DFT-PBEsol gives an Al2PtRh(221) slab (Fm-3m) a WF of 4.62 eV.

As measured, Cu2HgSe4Sn (tetragonal, I-42m) has a density of 6.45 g/cm³. r²SCAN+rVV10 gives Cu2HgSe4Sn (P-4m2) a crystallographic density Dx of 6.43 g/cm^3, an energy above the convex hull of competing phases of 94 meV atom⁻¹, a crystal binding energy relative to isolated atoms of 3.12 eV atom⁻¹ and a DOS at EF of 0.28 per eV per atom.